Computed values

## the aqueous cleavage of the V-O bond of VO(OH)2-OVO(OH)2 (a cluster model of V2O5) by HF2⁻, 3 further explicit waters, etchant at 1 mol/L, a path on which the metal first binds the new group
B3LYP-D4/C-PCM results
remark: this method missed its lab check; the metal has fewer neighbors than in many solids, so may react far more easily than its film; the metal may hold too few waters; ωB97M-V's barriers on metals are below measured ones; forms with a further bridge, which can be much lower, were left out
ΔG at 25 °C from the lower to the upper of the two points defining the ωB97M-V barrier: 24.4 kJ mol⁻¹

## aqueous cleavage of the Si-Si bond of SiH3-SiH3 (a cluster model of silicon) by HF with HCl, 3 further explicit waters, etchant at 1 mol/L, its parts already together, direct path with no adduct
B3LYP-D4/C-PCM results
remark: this method missed its lab check
ΔG at 25 °C from the lower to the upper of the two points defining the ωB97M-V barrier: 132.9 kJ mol⁻¹

## Si-Sn bond oxidation in SiGeSn (modeled as a SiH3-SnH3 cluster) by peracetic acid (PAA) in aqueous solution, 3 further explicit waters, etchant at 1 mol/L, one-step oxidation
B3LYP-D4/C-PCM results
remark: this method missed its lab check
ΔG at 25 °C from the lower to the upper of the two points defining the ωB97M-V barrier: 97.9 kJ mol⁻¹

## aqueous-phase Si–N bond breaking by H2SO4 in silicon nitride modeled by the Si(NHSiH3)3-NH2 cluster, 3 further explicit waters, etchant at 1 mol/L, its parts already together, associative path
B3LYP-D4/C-PCM results
remark: this method missed its lab check; ωB97M-V's Si-N barriers are far below those from measured etch rates
ΔG at 25 °C from the lower to the upper of the two points defining the ωB97M-V barrier: 36.7 kJ mol⁻¹

## wet-etch step in which aqueous H2F3⁻ breaks the Si-Ge bond of the SiGe cluster model Si(GeH3)(OH)2-GeH3, 3 further explicit waters, etchant at 1 mol/L, associative path
B3LYP-D4/C-PCM results
remark: this method missed its lab check; ωB97M-V's barriers for Ge and SiGe are far above those from measured etch rates
ΔG at 25 °C from the lower to the upper of the two points defining the ωB97M-V barrier: 52.3 kJ mol⁻¹

## aqueous Si(OSiH3)3-OH + H3PO4 reaction (Si–O cleavage, SiO2 cluster model), 3 further explicit waters, etchant at 1 mol/L, associative path
B3LYP-D4/C-PCM results
remark: this method missed its lab check
ΔG at 25 °C from the lower to the upper of the two points defining the ωB97M-V barrier: 68.1 kJ mol⁻¹

## water attack on cluster-modeled SiGe (SiH(GeH3)(SiH3)-GeH3) with Si-Ge bond rupture in aqueous solution, 3 further explicit waters, in pure water, associative path
B3LYP-D4/C-PCM results
remark: this method missed its lab check; rough, as its top isn't a saddle; ωB97M-V's barriers for Ge and SiGe are far above those from measured etch rates
ΔG at 25 °C from the lower to the upper of the two points defining the ωB97M-V barrier: 130.5 kJ mol⁻¹

## the aqueous cleavage of the Si-O bond of Si(CH3)(OH)2-OSiH3 (a cluster model of a low-k organosilicate) by OH⁻ with N(CH3)4⁺, 3 further explicit waters, etchant at 1 mol/L, its parts already together, associative path
B3LYP-D4/C-PCM results
remark: this method missed its lab check
ΔG at 25 °C from the lower to the upper of the two points defining the ωB97M-V barrier: 80.1 kJ mol⁻¹

## aqueous cleavage of the Sn-O bond of Sn(OH)3-OIn(OH)2(H2O) (a cluster model of an oxide of In, Ga, Zn or Sn, such as IGZO or ITO) by H2O2 (keeping its O-O bond), 3 further explicit waters, etchant at 1 mol/L, a path on which the metal first binds the new group
B3LYP-D4/C-PCM results
remark: this method missed its lab check; the metal has fewer neighbors than in many solids, so may react far more easily than its film; the metal may hold too few waters; ωB97M-V's barriers on metals are below measured ones; forms with a further bridge, which can be much lower, were left out
ΔG at 25 °C from the lower to the upper of the two points defining the ωB97M-V barrier: 37.3 kJ mol⁻¹

## the aqueous cleavage of the B-N bond of B(OH)2-NHBH2 (a cluster model of boron nitride) by water (helped by H3PO4), 3 further explicit waters, etchant at 1 mol/L, associative path
B3LYP-D4/C-PCM results
remark: this method missed its lab check
ΔG at 25 °C from the lower to the upper of the two points defining the ωB97M-V barrier: 78.6 kJ mol⁻¹

## the aqueous cleavage of the Sn-O bond of Sn(OH)3-OSn(OH)3 (a cluster model of SnO2) by acid hydrolysis with H3O⁺, 2 further explicit waters, etchant at 1 mol/L, hydrolysis
B3LYP-D4/C-PCM results
remark: this method missed its lab check; the metal has fewer neighbors than in many solids, so may react far more easily than its film; the metal may hold too few waters; ωB97M-V's barriers on metals are below measured ones; forms with a further bridge, which can be much lower, were left out
ΔG at 25 °C from the lower to the upper of the two points defining the ωB97M-V barrier: 51.3 kJ mol⁻¹

## aqueous Si(OH)3-OSiH3 + HF reaction (Si–O cleavage, SiO2 cluster model), 6 further explicit waters, etchant at 1 mol/L, associative path
B3LYP-D4/C-PCM results
remark: this method missed its lab check
ΔG at 25 °C from the lower to the upper of the two points defining the ωB97M-V barrier: 60.7 kJ mol⁻¹

## neutral hydrolysis of the B-F bond of [B(OH)3-F]⁻ in water, 3 further explicit waters, in pure water, dissociative path
B3LYP-D4/C-PCM results
remark: this method missed its lab check
ΔG at 25 °C from the lower to the upper of the two points defining the ωB97M-V barrier: 32.9 kJ mol⁻¹

## cleavage of the Si–O bond in Si(CH3)(OH)2-OSi(OH)3, a molecular model of low-k organosilicate glass, by aqueous H3PO4, 3 further explicit waters, etchant at 1 mol/L, associative path
B3LYP-D4/C-PCM results
remark: this method missed its lab check
ΔG at 25 °C from the lower to the upper of the two points defining the ωB97M-V barrier: 85.7 kJ mol⁻¹

## aqueous oxidation of the Si-Si bond of SiH3-SiH3 (a cluster model of silicon) by H2O2, 3 further explicit waters, etchant at 1 mol/L, multistep oxidation
B3LYP-D4/C-PCM results
remark: this method missed its lab check
ΔG at 25 °C from the lower to the upper of the two points defining the ωB97M-V barrier: 131.9 kJ mol⁻¹

## splitting of SiF3-OSi(OH)3 (model cluster for SiO2) at its Si–O bond by aqueous HF with two etchant molecules taking part, 3 further explicit waters, etchant at 1 mol/L, its parts already together, associative path
B3LYP-D4/C-PCM results
remark: this method missed its lab check
ΔG at 25 °C from the lower to the upper of the two points defining the ωB97M-V barrier: 22.6 kJ mol⁻¹

## peracetic acid-mediated oxidation of the Si–H bond of Si(GeH3)F2-H (a molecular model of SiGe) in water, 3 further explicit waters, etchant at 1 mol/L, multistep oxidation
B3LYP-D4/C-PCM results
remark: this method missed its lab check
ΔG at 25 °C from the lower to the upper of the two points defining the ωB97M-V barrier: 59.0 kJ mol⁻¹

## aqueous cleavage of the Al-N bond of [Al(OH)3-NH2]⁻ (a cluster model of AlN in an alkali) by H2O2 (keeping its O-O bond), 3 further explicit waters, etchant at 1 mol/L, a path on which the metal first binds the new group
B3LYP-D4/C-PCM results
remark: this method missed its lab check; the metal has fewer neighbors than in many solids, so may react far more easily than its film; the metal may hold too few waters; ωB97M-V's barriers on metals are below measured ones
ΔG at 25 °C from the lower to the upper of the two points defining the ωB97M-V barrier: 31.6 kJ mol⁻¹

## hydrolytic Si–N scission mediated by aqueous NH3 in a Si(NH2)2F-NHSiH3 cluster representing silicon nitride, 3 further explicit waters, etchant at 1 mol/L, associative path
B3LYP-D4/C-PCM results
remark: this method missed its lab check; probably overstates the barrier, as another protonated group would leave first; another path, with a much lower barrier, may be taken instead; ωB97M-V's Si-N barriers are far below those from measured etch rates
ΔG at 25 °C from the lower to the upper of the two points defining the ωB97M-V barrier: 41.7 kJ mol⁻¹

## wet-etch step in which aqueous HF2⁻ breaks the Si-O bond of the SiO2 cluster model Si(OH)3-OSiF3, 3 further explicit waters, etchant at 1 mol/L, associative path
B3LYP-D4/C-PCM results
remark: this method missed its lab check
ΔG at 25 °C from the lower to the upper of the two points defining the ωB97M-V barrier: 27.8 kJ mol⁻¹

## aqueous cleavage of the Si-O bond of Si(OSiH3)2(OH)-OSiH3 (a cluster model of SiO2) by water (helped by NH4⁺), 3 further explicit waters, etchant at 1 mol/L, associative path
B3LYP-D4/C-PCM results
remark: this method missed its lab check
ΔG at 25 °C from the lower to the upper of the two points defining the ωB97M-V barrier: 96.4 kJ mol⁻¹

## the aqueous cleavage of the Zn-O bond of Zn(OH)(H2O)2-OGa(OH)2(H2O) (a cluster model of an oxide of In, Ga, Zn or Sn, such as IGZO or ITO) by water, 3 further explicit waters, in pure water, hydrolysis
B3LYP-D4/C-PCM results
remark: this method missed its lab check; the metal has fewer neighbors than in many solids, so may react far more easily than its film; the metal may hold too few waters; ωB97M-V's barriers on metals are below measured ones; forms with a further bridge, which can be much lower, were left out
ΔG at 25 °C from the lower to the upper of the two points defining the ωB97M-V barrier: 38.4 kJ mol⁻¹

## the aqueous cleavage of the Si-Si bond of SiF-Si across the dimer of a nine-atom cage cut from Si(100) and capped with H (a cluster model of silicon) by F⁻, 3 further explicit waters, etchant at 1 mol/L, associative path
B3LYP-D4/C-PCM results
remark: this method missed its lab check
ΔG at 25 °C from the lower to the upper of the two points defining the ωB97M-V barrier: 62.5 kJ mol⁻¹

## wet-etch step in which aqueous OH⁻ breaks the Si-Sn bond of the SiGeSn cluster model SiH3-SnH3, 3 further explicit waters, etchant at 1 mol/L, associative path
B3LYP-D4/C-PCM results
remark: this method missed its lab check
ΔG at 25 °C from the lower to the upper of the two points defining the ωB97M-V barrier: 62.2 kJ mol⁻¹